compound & space group & system & experiment & method & remark & result \\
\hline
monoclinic HfSe2(001) surface & P2_1/c, monoclinic & 6.6 Å slab & - & HSE06@PBE & - & electron affinity (EA) 4.3 eV \\
trigonal HgCdSe2 & P3m1, trigonal & - & - & HSEsol & - & calculated bandgap 0.4 eV \\
orthorhombic ScHO2 & Cmc2_1, orthorhombic & two-dimensional structure, 2-layer & - & rev-vdW-DF2 & doubtful & electron affinity (EA) 1.5 eV \\
rock-salt HfC(001) surface & - & 7.0 Å slab & HfC (phase not stated): mean surface energy = 1.825 J/m² (1773 K, multiphase equilibrium) & DFT (PBE) & - & specific surface energy 1.8 J/m² \\
cubic FeCo3(111) surface & Pm-3m, cubic & 6.0 Å slab & - & vdW-DF-cx & - & electronic DOS in a window of about ±0.2 eV centered on the Fermi energy 1.011 states/eV per atom; degree of spin polarisation around E_F -65.68 %; maximum atom-resolved spin moment 2.698 Bohr magnetons \\
monoclinic Nb4As3N & C2, monoclinic & - & - & r2SCAN meta-GGA & - & density 7.894 g/cc; ⟨d_NN⟩ 2.456 angstrom; a 4.743 angstrom; b 11.45 angstrom; cell length c 4.729 angstrom; conventional unit-cell parameter β 91.23 deg \\
tetragonal CsRbCl2(110) surface & P4/mmm, tetragonal & 13.5 Å slab & - & HSE06@PBE & - & ionisation energy 6.7 eV \\
orthorhombic TaNbN2 & Imm2, orthorhombic & V_N× center, cell size N_atoms = 32 & - & DFT-LDA & - & mean outward relaxation of the nearest neighbours around the defect 0.009 angstrom; maximum host-atom displacement Δr_max 0.024 angstrom \\